{"formula": "hydroxylated monoclinic HfO2(-111), with 2.3 terminal OH and 2.3 bridging OH per nm²", "case": "band of the O-H stretch of hydrogen-bonded OH bonded to two Hf (3 modes per cell) at the reacting site before the step O-H* + HfI4 → O-HfI3* + HI, 1.3 nm² cell", "xc": "r2SCAN+rVV10", "remark": "not checked against measurements", "infrared intensity (per cell, field normal to the surface) [km/mol]": 120}
{"formula": "acac* + HCOOH* → Hacac* + HCOO* on Mo(110)", "case": "Hacac: acetylacetone (enol), acac: acetylacetonate", "xc": "r2SCAN+rVV10//rev-vdW-DF2", "remark": "the same calculation in rev-vdW-DF2 missed its lab check", "activation barrier from the separately adsorbed reactants [eV]": 0.50}
{"formula": "clean tungsten (110) surface", "case": "reaction Et2S → C4H9S* + H* (by C-H scission; Et2S = diethyl sulfide), supercell area 1.13 nm², p_gas = 10 Pa", "xc": "transition-state theory on rev-vdW-DF2//r2SCAN+rVV10", "remark": "this method missed its lab check on sticking probabilities", "log10 of the net rate per site in s⁻¹, ignoring competing reactions (150 °C)": 4.4, "log10 of the net rate per site in s⁻¹, ignoring competing reactions (250 °C)": 4.4, "log10 of the net rate per site in s⁻¹, ignoring competing reactions (350 °C)": 4.3, "log10 of the net rate per site in s⁻¹, ignoring competing reactions (450 °C)": 4.3}
{"formula": "hexagonal wurtzite AlN(0001) slab between the C-terminated (111) surfaces of two TaC electrodes shorted together", "case": "8 cation layers, mismatch taken up by straining the rock-salt TaC, abrupt interfaces, no domain walls", "xc": "RPBE on r2SCAN+rVV10 geometries", "remark": "not checked against measurements", "out-of-plane electric field in the film (negative if it opposes the polarization) [MV/cm]": 9.2}
{"formula": "gas-phase reaction Co(acac)2 → Co(acac)(CH3) + CH3C(O)CHCO", "case": "acac: acetylacetonate", "xc": "ωB97M(2)//PBE0-D3(BJ)", "remark": "not checked against measurements", "reaction enthalpy at 298 K [kJ/mol]": 305.1}
{"formula": "a-Al₂O₃ with a surface OH coverage of 7.2 per nm²", "case": "reaction Mo(CO)6 → Mo(CO)5* + CO at a full inhibitor layer of pivalic acid (bound by tBuCOOH + OH* → C5H9O2* + H2O; 3.6 per nm²), supercell area 1.11 nm², p_gas = 10 Pa", "xc": "transition-state theory on rev-vdW-DF2//r2SCAN+rVV10", "remark": "not checked against measurements; from a constrained structure, not a true saddle; one patch of a glass that a learned potential made; the slab has a lower form; with estimated vibrations", "log10 of the rate constant of the reaction from the adsorbed state in s⁻¹ (250 °C)": -47.2}
{"formula": "the gas-phase protolysis ZnCl2 + N2H4 → Zn(NH2NH)Cl + HCl", "xc": "ωB97M-V//ωB97X-D3(BJ)", "reaction enthalpy at 298 K [kJ/mol]": 109.9, "Gibbs energy of reaction at 100 °C and 1 bar [kJ/mol]": 104.1, "Gibbs energy of reaction at 200 °C and 1 bar [kJ/mol]": 102.4, "Gibbs energy of reaction at 300 °C and 1 bar [kJ/mol]": 100.7, "Gibbs energy of reaction at 400 °C and 1 bar [kJ/mol]": 98.9}
{"formula": "GaAs (F-43m) with 6.25% of the Ga atoms replaced by Cd (1.4×10²¹ cm⁻³)", "case": "non-SOC calculation, ordered array of neutral impurities, host at its undoped r2SCAN lattice constants", "xc": "r2SCAN meta-GGA", "remark": "not checked against measurements", "Fermi level below the valence band edge [eV]": 0.308, "Fermi level below the conduction band edge [eV]": 1.193}